Simulation summary

In2Au4SbBi (Cmme) | DFT (PBEsol) | density ρ 12.18 g/cm3 | ⟨dNN⟩ 2.805 Å | lattice parameter a 8.339 Å | lattice constant b 11.34 Å | unit-cell edge length c 7.775 Å
Bi3Se4 (R-3m), +2% uniaxial strain along [0001], other dimensions held | TM | N(E) within ~0.2 eV of EF 0.367 states/eV per atom
Pb3Ge5Se2Te6 (Cm), uniaxially strained by +1% along [100] | hybrid DFT (HSE06) | calculated Eg (direct) 0.821 eV
TlZn2I5 (C2), cell parameters taken from CsZn2I5 | DFT (r2SCAN) (remark: doubtful) | directional harmonic mean hole mass ⟨1/mh*⟩⁻¹ 2.013 m_0
InGaAlSb3 (Cm), -1.5% uniaxial strain along [001] | DFT (PBEsol) | cell volume per atom 30 Å^3/atom
BaSr2Ca3 (P4/mmm) | DFT (r2SCAN) | N(E) within ~0.2 eV of EF 1.424 states/eV per atom
Ti2NbWC3 (Cm), +2.4% biaxial strain in the (001) plane, other dimensions held | DFT (PBEsol) (remark: doubtful: the average over energy may be far from the value at the Fermi level itself, and can even change the other way) | N(E) within ~0.2 eV of EF 0.417 states/eV per atom
IrCoCu2Al6 (P3m1) | hybrid DFT (HSE06) (remark: doubtful: it includes the strain energy of another functional's geometry) | heat of formation -0.5 eV per atom